DFT results

[HSE06 ΔSCF on r²SCAN+rVV10 geometries] β-Si₃N₄(0001) slab terminated by 6.0 NH₂ and 6.0 NH per square nanometer of surface, C atom (in a molecule with no bond to the surface; bonded to 2 H, O and C; one of 4 alike) of intact adsorbed Si(OEt)4, coverage 0.67 per nm² (remark: its lab check passed, but had no case like this): C 1s core-level binding energy (CLBE, from the surface's pre-adsorption vacuum level, aligned to one measured peak) = 291.07 eV
[HSE06 ΔSCF on r²SCAN+rVV10 geometries] bare anatase TiO2(101), C atom (bonded to 3 H and C; one of 2 alike) of intact adsorbed acetone, coverage 0.86 per nm²: C 1s core-level binding energy (CLBE, from the surface's pre-adsorption vacuum level, aligned to one measured peak) = 291.18 eV
[r²SCAN ΔSCF on r²SCAN+rVV10 geometries] hydroxylated monoclinic ZrO2(-111), with 4.5 bridging OH per nm², C atom (bonded to N and 2 C; C-N 1.35 Å, C-C 1.40 to 1.41 Å) of intact adsorbed benzotriazole, coverage 0.75 per nm² (remark: its lab check passed, but had no case like this; at best metastable, as a reacted form is lower; a bond of the surface opens): C 1s core-level binding energy (CLBE, from the surface's pre-adsorption vacuum level, aligned to one measured peak) = 290.93 eV
[r²SCAN ΔSCF on r²SCAN+rVV10 geometries] α-cristobalite SiO₂(101) surface with 4.9 single silanol groups per nm², C atom (in a molecule with no bond to the surface; bonded to 2 H and 2 C; one of 2 alike) of intact adsorbed (1,3-cyclohexadiene)(methylcyclopentadienyl)iridium, coverage 0.61 per nm² (remark: its lab check passed, but had no case like this): C 1s core-level binding energy (CLBE, from the surface's pre-adsorption vacuum level, aligned to one measured peak) = 289.98 eV
[PBEsol ΔSCF on r²SCAN+rVV10 geometries] amorphous Al₂O₃ surface with F at an areal density of 7.2 atoms/nm², C atom (bonded to 3 F and C; one of 2 alike) of intact adsorbed hexafluoroacetylacetone (enol), coverage 0.90 per nm² (remark: its lab check passed, but had no case like this; one small patch, and a learned potential made the glass; the surface is metastable, as it has a lower form): C 1s core-level binding energy (CLBE, from the surface's pre-adsorption vacuum level, aligned to one measured peak) = 298.72 eV